DFT results

ordered Sc₀.₂₅Al₀.₇₅N (Pm3̄m, cubic) by DFT (PBE) → arithmetic mean of the Voigt and Reuss shear moduli 182.5 GPa, Young's modulus (Voigt–Reuss–Hill average) 432.1 GPa, ScN–AlN mixing energy (Fm3̄m endmembers as reference) 158.4 meV/atom, Voigt-Reuss-Hill Poisson ratio ν_VRH 0.184, longitudinal wave velocity of the polycrystalline aggregate 10.82 km/s, transverse elastic wave velocity in the polycrystal 6.736 km/s